surface reaction CH$_3$OH* → CH$_3$* + OH* on the (0001) facet of Ru precovered with 2.5 acac nm⁻², 1.59 nm² cell, acac: acetylacetonate
functional: r2SCAN+rVV10//rev-vdW-DF2
remark: the same calculation in rev-vdW-DF2 missed its lab check on clean surfaces' barriers; the barrier may be too high, as the path starts above the reactants' lowest state; the barrier may be too low, as DFT didn't follow the whole path
transition-state energy relative to the adsorbed reactant: 1.60 eV
E$_a$,rev (from separately adsorbed products): 2.86 eV
apparent activation energy relative to the gas-phase reactant: 0.60 eV

Ir(acac)(CO)$_2$(ads) → Ir(acac)(CO)(ads) + CO(ads) on Ir(100), acac: acetylacetonate
functional: rev-vdW-DF2
remark: this method missed its lab check; the barrier may be too low, as DFT didn't follow the whole path; it probably has a faster way to split
transition-state energy relative to the adsorbed reactant: 0.07 eV
apparent activation energy relative to the gas-phase reactant: -3.40 eV

CH$_3$OH* → CH$_3$O* + H* step on the (111) facet of Rh precovered with 1.3 hfac per nm², 1.57 nm² cell, hfac: hexafluoroacetylacetonate
functional: optB88-vdW//rev-vdW-DF2
remark: the same calculation in rev-vdW-DF2 missed its lab check on clean surfaces' barriers; the barrier may be too high, as the path starts above the reactants' lowest state
transition-state energy relative to the adsorbed reactant: 1.33 eV
E$_a$,rev (from separately adsorbed products): 1.13 eV

*Mo(CH$_2$CHCHCH$_2$)$_3$ → *Mo(CH$_2$CHCHCH$_2$)$_2$(CH$_2$CHCCH$_2$) + *H on Mo(110) predosed with oxygen to 11.4 atoms nm⁻², 1.75 nm² surface supercell
functional: r2SCAN+rVV10//rev-vdW-DF2
remark: the same calculation in rev-vdW-DF2 missed its lab check on clean surfaces' barriers; the layer has a lower arrangement that the search missed; the barrier may be far too high, as the path may not begin at the reactant's lowest pose; the layer rearranges into a higher form than its reference, and a lower one may exist
transition-state energy relative to the adsorbed reactant: 1.44 eV